Simulation summary

| compound | space group | system | theory | remark | result |
|---|---|---|---|---|---|
| HfSiO₄ | I4₁/amd | complex formed by the oxygen vacancy and a lanthanum-on-hafnium substitution, charge +2, spin 1/2, about C1 symmetry, nucleus: O with 1 Si at 1.65 Å and 2 Hf at 2.16 to 2.28 Å, 2.28 Å from the atom with the most spin | PBEsol on HSE06 geometries | the defect's images may have set the spin's place | a_iso(¹⁷O) -31.2 MHz; anisotropic part b of the ¹⁷O hyperfine interaction (A∥ = a_iso + 2b) -44.8 MHz; eQV_zz/h at the ¹⁷O nucleus 3.17 MHz; ∫(ρ↑ − ρ↓) dV over the atom's Voronoi cell 0.281 electrons |
| monoclinic Ga₂O₃ | - | potassium-on-gallium substitution, charge +1, spin 3/2, on the Ga site with 4 O at a mean 1.84 Å, about C1 symmetry, nucleus: Ga with 6 O at 1.88 to 2.11 Å, 5.07 Å from the atom with the most spin | PBEsol on HSE06 geometries | a lower, rearranged state exists | C_Q(⁶⁹Ga) -24.1 MHz; ∫(ρ↑ − ρ↓) dV over the atom's Voronoi cell -0.007 electrons |
| polar orthorhombic (Pca21) HfO2 with Al on 9.38% of the cation sites and V on 9.38% of the cation sites | - | stress-free, one quasi-random Hf26Al3V3O64 cell, single domain, axis 1 the long one and 3 along the polarization as counted from fluorite | DFT (LDA) | not checked against measurements; functionals disagree widely | 33 component of the piezoelectric strain tensor d -2.6 pm/V; effective d33,f of a film clamped by its substrate, along c -4.58 pm/V |
| the aqueous oxidation of the Si-H bond of SiH2(GeH3)-H (a cluster model of SiGe) by peracetic acid with HF | - | 3 further explicit waters, etchant at 1 mol/L, its parts already together, multistep oxidation | ωB97M-V/C-PCM//B3LYP-D4 | this method missed its lab check; no saddle was found, so a constrained structure stands in for it; in ωB97M-V/SMD it lies below a neighboring minimum, so is no barrier from that side | free energy of TS1 (Si–O formation with H transfer) relative to the isolated reactants at 25 °C 103.8 kJ mol⁻¹ |
| the reaction TaF* → Ta* + F* on Si-terminated TaSi2(10-12) precovered with 3.9 Cl per nm² | - | 1.53 nm² cell | harmonic transition-state theory on optB88-vdW//rev-vdW-DF2 | the same calculation in rev-vdW-DF2 missed its lab check on clean surfaces' barriers; an adsorbed state may be short-lived | log10(k_rev/s⁻¹) at 300 °C, per site at unit coverages 10.9 |
| HfSSe (S/Hf/Se, bottom to top) atop monolayer ZrS₂, AbC BaC stacking | - | site letters run upward, cations lowercase and anions uppercase, layers constrained to equal in-plane lattice constants | rev-vdW-DF2 | not checked against measurements | VBM relative to the vacuum level above -5.901 eV; E_CBM w.r.t. the vacuum above the top surface -5.504 eV |
| clean, 2×1-reconstructed (001) face of silicon | - | band of the wag of BH2 bonded to C and Si (one mode per cell) at the reacting site after the step BH3(g) → BH2* + H* (at the two atoms of one dimer (bare Si and bare C)), 2.4 nm² surface cell | r2SCAN+rVV10 | the product may have lower forms | harm. freq. 987 cm^-1; harmonic frequency with H replaced by D 783 cm^-1 |
| InGaZnO₄ in the amorphous state | - | Ga atom (bonded to 4 O; 3.64 Å from the defect) at an O vacancy holding two H (charge 0; as one H on metal and a hydroxyl; the missing O was bonded to 3 In; nearest metals In at 2.0 Å, In at 2.2 Å, In at 2.3 Å, Zn at 3.0 Å and In at 3.2 Å) | DFT (r2SCAN) | such values missed their lab check; a learned potential made the glass; includes a lasting rearrangement of the glass | quadrupole interaction constant C_Q of the ⁷¹Ga nucleus 24.1 MHz; η_Q 0.88 |
| C | Fd3̄m | zinc in an interstitial position | r2SCAN with HSE06 band edges | a lower state may be missing; not converged with the cell's size; the host's gap may be too narrow | (0/−) defect level above the top of the valence band 2.81 eV; (0/−) defect level below the bottom of the conduction band 2.49 eV |
| bare amorphous Al₂O₃ | - | one impact of a neutral 35 eV Ar atom, θ = 0°, impact point 0.1 Å from the topmost atom, O, trajectory 0.10 Å from top-level O and 1.49 Å from Al lying 0.5 Å beneath the top, T = 0 K | PBEsol on r2SCAN geometries | not checked against measurements; one trajectory, not a mean; a learned potential made the glass | post-impact energy of the relaxed slab and all species leaving it, kinetic energy excluded, with respect to the original slab and the isolated projectile 1.59 eV |
| Ru₂Al₃ | I4/mmm | freestanding 0.71-nm-thick (001)-oriented thin film, 5 atomic layers thick, terminated on each side by Al 1.26 Å above the next Ru plane before relaxation, current in the [010] direction at 300 K | DFT (r2SCAN) | not checked against measurements | Sharvin conductance per unit width with E_F shifted by -0.2 eV 5.69 G₀/nm; Sharvin conductance per unit width with E_F shifted by -0.1 eV 5.12 G₀/nm; Sharvin conductance per unit width with E_F shifted by +0.1 eV 4.33 G₀/nm; Sharvin conductance per unit width with E_F shifted by +0.2 eV 4.13 G₀/nm |
| wurtzite AlN | - | palladium-on-aluminum substitution, charge +2, spin 1/2, about Cs symmetry, nucleus: N with 3 Al at 1.90 to 1.95 Å and 1 Pd at 1.98 Å, 1.98 Å from the atom with the most spin, mean of 2 alike | DD-PBE0 on HSE06 geometries | - | a_iso(¹⁴N) 12.2 MHz; axial part b of the ¹⁴N hyperfine interaction (A∥ = a_iso + 2b) 14.0 MHz; e²Qq/h (¹⁴N) 4.01 MHz; ∫(ρ↑ − ρ↓) dV over the atom's Voronoi cell 0.255 electrons |